First-principles data

With HSE06, as a correction to r2SCAN+rVV10, we obtain for the (101) surface of Ba2CdTeO6 in I4/m (against: water) (remark: about 1.7 eV more on a face of like energy) an ionisation energy by HSE06 of 5.41 eV and an electron affinity by HSE06 of 2.39 eV.
Calculations on the Cs$_{2}$Cu$_{2}$TiGeO$_{6}$ (001) surface in P2$_{1}$/m with HSE06, as a correction to r2SCAN yield an ionisation energy by HSE06 of 2.78 eV and an electron affinity by HSE06 of 0.41 eV.
Calculations on the (0001) surface of Mo2SeS3 in P3m1 with HSE06, as a correction to r2SCAN+rVV10 (remark: from the mean of two unlike faces; about 0.4 eV less on a face of like energy) yield an ionisation energy by HSE06 of 5.54 eV and an electron affinity by HSE06 at the most stable face of 4.40 eV.
With HSE06, as a correction to r2SCAN+rVV10, we obtain for the ZnTcO$_{3}$F$_{3}$ (110) surface in Pmn2$_{1}$ an ionisation energy by HSE06 of 9.76 eV and an electron affinity by HSE06 at the most stable face of 5.83 eV.
With HSE06, as a correction to r2SCAN+rVV10, we obtain for the (001) surface of BaSrCuScO3Te in P4/nmm an ionisation energy by HSE06 of 2.27 eV and an electron affinity by HSE06 at the most stable face of -0.08 eV.
With HSE06, with the vacuum from r2SCAN+rVV10, we obtain for the CuNbF$_{8}$ (100) surface in P2$_{1}$/c an ionisation energy by HSE06 of 11.84 eV and an electron affinity by HSE06 at the most stable face of 7.99 eV.
Calculations on the MgSnF$_{6}$ (01-12) surface in R-3 (against: Si) with HSE06, as a correction to r2SCAN+rVV10 yield an ionisation energy by HSE06 of 12.57 eV and an electron affinity by HSE06 of 4.75 eV.
With HSE06, as a correction to r2SCAN+U+rVV10, we obtain for the MnCrHfO$_{7}$ (0001) surface in P-31c an ionisation energy by HSE06 of 9.93 eV and an electron affinity by HSE06 at the most stable face of 6.15 eV.
Calculations on the CrNb$_{4}$V$_{2}$SiO$_{20}$ (010) surface in P2 with HSE06, as a correction to r2SCAN yield an ionisation energy by HSE06 of 9.60 eV and an electron affinity by HSE06 of 6.99 eV.
Calculations on the double perovskite Ca$_{2}$GaTaO$_{6}$ (001) surface (against: SiC) with HSE06, as a correction to r2SCAN (remark: from the mean of two faces 2.0 eV apart; about 1.8 eV more on a face of like energy) yield an ionisation energy by HSE06 of 6.67 eV and an electron affinity by HSE06 of 0.59 eV.
With HSE06, as a correction to r2SCAN+rVV10, we obtain for the TlBi$_{5}$B$_{10}$O$_{24}$ (100) surface in P2$_{1}$ an ionisation energy by HSE06 of 8.87 eV.
Calculations on the Ca$_{4}$Bi$_{9}$CdSbO$_{30}$ (0001) surface in P3 with HSE06, as a correction to r2SCAN+rVV10 yield an ionisation energy by HSE06 of 8.93 eV and an electron affinity by HSE06 at the most stable face of 6.54 eV.